Simulation summary

Task: estimate the r2SCAN result for amorphous Ta50La44Hf6 oxide (remark: a learned potential made the glass).
Answer: low-frequency dielectric constant 20.9

Task: estimate the r2SCAN result for amorphous S-Ge-Te (33 at.% Ge and 17 at.% Te, balance S) (remark: a learned potential made the glass).
Answer: low-frequency dielectric constant 9.29

Task: estimate the r2SCAN result for amorphous titanium lead oxide (Pb/(Ti+Pb) = 0.27) (remark: a learned potential made the glass).
Answer: low-frequency dielectric constant 30.1

Q: What does r2SCAN give for amorphous As-Te-Sb-P (30 at.% Te, 12 at.% Sb and 8 at.% P, balance As) (remark: a learned potential made the glass)?
A: The low-frequency dielectric constant is 27.0.